When an unsupported 8-cation-layer ZrO2 (011) slab cleaved from the monoclinic P21/c phase (O → 2 F substitution, 1 per 38 Å² on each side) is calculated with one-shot HSE06 on r2SCAN+rVV10 orbitals and geometries (remark: this method missed its lab check; the k-mesh can miss a band edge), the ionisation energy (from the bulk band edge, mean of both faces) is 8.94 eV. When an unsupported 8-cation-layer (110) slab cleaved from ferroelectric o-HfO2 (Pca21) (polar direction c, strained +3% along both in-plane directions, no surface passivation) is calculated with HSE06 on r2SCAN+rVV10 geometries (remark: this method missed its lab check; the k-mesh can miss a band edge), the ionisation energy (from the bulk band edge, mean of both faces) is 6.91 eV. When an unsupported 6-cation-layer (100) slab cleaved from ferroelectric o-Hf0.5Zr0.5O2 (Pca21) (polar axis c, Hf and Zr in alternate planes, 1×2 cell, bare, doped with 2 N for O and 1 O vacancy per 51 Å² cell, dopants in the second cation layer at the face with the lower vacuum level before doping) is calculated with r2SCAN+rVV10 (remark: not checked against measurements; the k-mesh can miss a band edge), the ionisation energy (face with the higher vacuum level before doping) is 7.36 eV, the ionisation energy (face with the lower vacuum level before doping) is 7.36 eV, the electron affinity (face with the higher vacuum level before doping) is 3.43 eV, the electron affinity (face with the lower vacuum level before doping) is 3.44 eV and the calculated band gap (counting any surface states) is 3.92 eV.